Computed values

With r2SCAN, we obtain for orthorhombic Co6Fe5Ga (Immm) a largest atomic moment of 3.09 μB, a magnetisation of 2.10 T, a size of the spin polarisation at Fermi level of 56 % and a lead of parallel spins over the best other order of 198 meV per magnetic atom. With r²SCAN+rVV10, we obtain for a (130)-oriented orthorhombic GaLiSe2 surface (Pmc21) a surface energy of 0.45 J/m². Calculations on a (112)-oriented tetragonal KRbSn2 surface (I41/acd) with r²SCAN+rVV10 (remark: may be polar) yield a surface energy of 0.34 J/m². With HSE06, we obtain for monoclinic Be2CdMg2Te5 (P21) a calculated least direct gap of 3.17 eV and a calculated band gap with spin-orbit coupling of 2.83 eV. Calculations on Hf2In (P63/mmc) with r2SCAN yield a volume of 21.6 Å³ per atom. Calculations on a (010)-oriented monoclinic Cl2MoN4Si2Zn surface (Pc) with r2SCAN yield an ionization energy of 5.44 eV. With HSE06, we obtain for trigonal AsHf3N3 (P-31m) a volume of 15.9 Å³ per atom. With r2SCAN, we obtain for a (101)-oriented tetragonal Na2O4TlV surface (I-42m) (alternative termination) (remark: may be polar) a surface energy of 0.57 J/m². Calculations on orthorhombic BeCo2Mo2Si (Cmcm) with r2SCAN yield a volume of 11.6 Å³ per atom. With r2SCAN, we obtain for monoclinic As2Cs2Li2Se2W (P2/c) a magnetic moment of 0.00 μB per atom. Calculations on Sr2Sc7Hf2In3C3O2 (P4mm) with r2SCAN yield a magnetic moment of 0.00 μB per atom. Calculations on tetragonal Hf2N2Po (P42/nmc) with r2SCAN yield a shear modulus of 45 GPa and a Young's modulus of 120 GPa. Calculations on tetragonal NbO3Ta2 (P4/mmm) with r2SCAN yield a density of 11.17 g/cm³, an energy above competing phases of 14 meV/atom, a cohesive energy of 7.33 eV/atom and a states at Fermi level of 0.29 per eV per atom. Calculations on orthorhombic AgInSSe (I212121) with r²SCAN+rVV10, harmonic yield a lowest optical phonon at Γ (negative if imaginary) by r2SCAN of 4 cm⁻¹, a highest phonon at Γ without the LO shift by r2SCAN of 314 cm⁻¹, a lowest phonon among the waves that double the cell (negative if imaginary) by r2SCAN of 19 cm⁻¹, a most imaginary phonon (negative, or 0 if there is none) by r2SCAN of 0 cm⁻¹, a top of the phonon spectrum by r2SCAN of 331 cm⁻¹ and a mean phonon frequency by r2SCAN of 148 cm⁻¹. With PBEsol, we obtain for monoclinic AuB4Ni5 (C2/m) a shear modulus of 84 GPa and a Young's modulus of 228 GPa. With r2SCAN, we obtain for trigonal Au2Rh3Th (P-3m1) a shear modulus of 50 GPa and a Young's modulus of 136 GPa. With r²SCAN+rVV10, we obtain for a (100)-oriented cubic As2Se6Zn3 surface (I-43m) (remark: may be polar) a surface energy of 0.69 J/m². Calculations on rhombohedral In2NTi3 (R3m) with r2SCAN yield a volume of 16.5 Å³ per atom. With r2SCAN, we obtain for orthorhombic Hg3Ni (Fmmm) a volume of 21.2 Å³ per atom. Calculations on Gd8V7O24 (P-1) with r²SCAN+U yield a formation energy of -3.23 eV per atom. Calculations on orthorhombic GaO4V (Immm) with r2SCAN yield a volume of 11.2 Å³ per atom. Calculations on cubic K2O3Pb2 (I213) with G₀W₀@r²SCAN (with r²SCAN's spin-orbit coupling added) yield a calculated least direct gap by G0W0 with spin-orbit coupling of 2.44 eV and a calculated excess of the least direct gap over the band gap by G0W0 with spin-orbit coupling of 0.02 eV. With r²SCAN+U, we obtain for monoclinic CrO4W (P21/c) a magnetic moment of 0.67 μB per atom. Calculations on monoclinic Al2Ca2O7Si (P21) with HSE06 yield a calculated least direct gap of 6.49 eV. With r²SCAN+rVV10, we obtain for a (0001)-oriented rhombohedral BeGa2O4 surface (R-3) (remark: about 0.7 eV more on a face of like energy) a semilocal ionisation energy of 7.21 eV and a semilocal electron affinity of 3.46 eV. With r²SCAN+rVV10, we obtain for Ag2Ga2TeSe3 (C2) a shear modulus of 16 GPa and a Young's modulus of 43 GPa. With HSE06, we obtain for orthorhombic BaMgN3V (Cmcm) a calculated band gap of 0.73 eV. With r2SCAN, we obtain for monoclinic Ba4Ge3O10 (C2/c) a formation energy of -2.55 eV per atom. Calculations on monoclinic B47CCrHf11Mg12 (Cm) with PBEsol yield a shear modulus of 150 GPa and a Young's modulus of 357 GPa. With r²SCAN+rVV10, we obtain for a (010)-oriented orthorhombic Nb2Se4Sr surface (Cmm2) (remark: may be polar) a surface energy of 1.12 J/m². With r2SCAN, we obtain for a (111)-oriented cubic Cu4ScTh surface (F-43m) a surface energy of 1.40 J/m². Calculations on AgF2 (Fmm2) with HSE06+D3 yield a formation energy of -1.02 eV per atom. Measurements on AgF2 (Pbca) find a formation enthalpy of -360 kJ/mol (298 K).